Calculated properties

| Formula | Symmetry | System | Theory | Lowest optical phonon at the zone centre (negative if imaginary) [cm⁻¹] |
|---|---|---|---|---|
| Al4NP3 | R3m | - | r²SCAN | 89.25 |
| BaMgAsCl | P4/nmm | - | RPBE | -29.76 |
| Cu3TeS3Cl | R3m | +1.6% biaxial strain in the (0001) plane | GGA-PBE | 61.50 |
| TiTaRu2 | Fm-3m | at 3 GPa | SevenNet-0 (machine-learned potential) | 77.42 |
| L10 NiCu | - | -2.4% biaxial strain in the (001) plane, other dimensions held | EAM (force field) | 193.7 |
| RhPb | P63/mmc | - | PET-OMat-S (machine-learned potential) | 98.62 |
| SnSe2 | - | atomically thin sheet, +1.5% biaxial strain in its plane | PET-OMAD-S (machine-learned potential) | 108.6 |
| Fe3Ni3Cd2C2 | P4mm | - | PET-OMat-S (machine-learned potential) | 94.84 |